First-principles data

## the gas-phase oxidative addition MoCp2 + CH4 → MoH(CH3)Cp2
ωB97X-D3(BJ) results
separation in the product of the carbon and hydrogen atoms whose bond was cleaved: 2.40 angstrom
BO_Mayer(C–H) of the broken bond in the product: 0.00
Mo–C internuclear separation for the product's new bond: 2.23 angstrom
Mo-C Mayer BO (bond formed, product): 0.96
Mo–H internuclear separation for the product's new bond: 1.67 angstrom
Mo-H Mayer BO (bond formed, product): 0.83

## Pt2Al3 in P-3m1, interstitial C
PBEsol + defect scattering theory results
remark: not checked against measurements
direction-averaged residual resistivity per atomic percent in the dilute limit: 44.9 μΩ cm per at.%

## amorphous InGaZnO4 of low density (4.75 g/cm³), O atom (bonded to 2 Ga and 1 Zn; 3.82 Å from the defect) at interstitial H (charge +1; as a hydroxyl; nearest metals Zn at 2.6 Å, In at 2.6 Å, In at 2.7 Å, Ga at 3.3 Å and Ga at 3.6 Å)
DFT (r2SCAN) results
remark: such values missed their lab check; a learned potential made the glass; includes a lasting rearrangement of the glass
¹⁷O quadrupolar coupling constant C_Q: 5.84 MHz
quadrupole asymmetry parameter η: 0.37

## Al₅Ni₂Zr in I4/mmm, no. 139, no grain boundaries, completely diffuse surface scattering, orientation average
r2SCAN + a Boltzmann size-effect model results
remark: not checked against measurements; its bulk resistivity comes from a calculation that missed its lab check
square-wire resistivity at 295 K and 5 nm linewidth: 59.8 μΩ·cm
square-wire resistivity at 295 K and 10 nm linewidth: 37.9 μΩ·cm
square-wire resistivity at 295 K and 20 nm linewidth: 26.7 μΩ·cm
square-wire resistivity at 295 K and 50 nm linewidth: 20.0 μΩ·cm

## F⁻ attack on SiF₃-CH₂SiH₃ (a cluster representing SiC or SiCO) with Si–C cleavage in water, 3 extra explicit H2O, [etchant] = 1 M, associative pathway
DLPNO-CCSD(T)/CBS//B3LYP-D4 plus ωB97M-V/SMD solvation results
remark: this method missed its lab check
free energy of the pre-reaction complex with respect to the isolated reactants at 25 °C: 35.5 kJ/mol
G(first intermediate, adduct) − G(separated reactants) at 25 °C: -8.8 kJ/mol
Gibbs energy at 25 °C of the second transition state, where the silicon–oxygen bond forms, referenced to infinitely separated reactants: 17.7 kJ/mol
ΔG(separated reactants → adduct Int2) at 25 °C: 19.6 kJ/mol
Gibbs energy of the third transition state relative to the separated reactants (Si-C breaks and H transfer, 25 °C): 122.2 kJ/mol
product-complex free energy at 25 °C, referenced to the free reactants: -98.8 kJ/mol

## bare Nb(110) surface, etch step HBr(g) → Br (on 4 Nb) + H (on 3 Nb) (HBr breaking its H-Br bond), 1.23 nm² slab cell
RPBE//r2SCAN+rVV10 results
remark: not checked against measurements
ΔE_rxn (separated reactants → product): -3.01 eV

## a-In–Ga–Zn–O with cation ratio In:Ga:Zn = 2:2:1, O atom (bonded to 3 In and 1 Ga at 1.85 to 2.42 Å), quenched structure 8, no defects
HSE06 on r2SCAN geometries results
remark: such values missed their lab check; a learned potential made the glass; the sign means little, as η is near 1
¹⁷O quadrupolar coupling constant C_Q: 2.26 MHz

## Si₃N₄ (amorphous, 4.3 NH₂/nm² and 4.3 NH/nm²) with the adsorbate from Mo(cht)(CO)₃ → Mo(cht)(CO)₂* + CO, reaction Mo(cht)(CO)2* + H2 → MoH(cht)(CO)2* + H* (with that H on an atom that held the fragment), in-plane cell area 1.16 nm²
ωB97M-V//r2SCAN+rVV10 results
remark: not checked against measurements; a lower path may exist; its edge-sharing tetrahedra may be unusually reactive; one patch of a glass that a learned potential made; the adsorbed and transition states count from slightly different forms of the surface; the reference surface relaxed to a lower form; the slab has a lower form
activation barrier relative to the adsorbed state: 1.00 eV

## the reaction AlCl2* → AlCl* + Cl* on Mo(321)
harmonic transition-state theory on RPBE//rev-vdW-DF2 results
log10 k_fwd (s⁻¹) at 200 °C: 11.7
log10 k_fwd (s⁻¹) at 300 °C: 11.9
log10 k_fwd (s⁻¹) at 400 °C: 12.0
common logarithm of the rate constant of the back reaction in s⁻¹ per site, at 300 °C and unit coverages: 4.4

## gaseous Ru(N2), name: (dinitrogen)ruthenium
binary-encounter-Bethe (BEB) theory on Hartree-Fock orbitals with an ωB97M-V threshold results
remark: not checked against measurements; Hartree-Fock's electronic state may differ from DFT's
maximum total electron ionization cross section σ_max: 10.3 Å²
electron impact energy at maximum σ_ion: 74 eV

## the reaction MoO2(NH2)Cl* → MoO2Cl* + NH2* on Mo/N-terminated β-Mo2N(001)
RPBE//rev-vdW-DF2 results
remark: this method puts whole depositions too far uphill
reaction energy with each species adsorbed separately: 0.75 eV

## gas-phase ion-pair formation e⁻ + InMe2(CF3) → InMe2⁺ + CF3⁻ + e⁻
ωB97M-V//ωB97X-D3(BJ) results
remark: not checked against measurements
thermochemical threshold Eth(0 K): 6.88 eV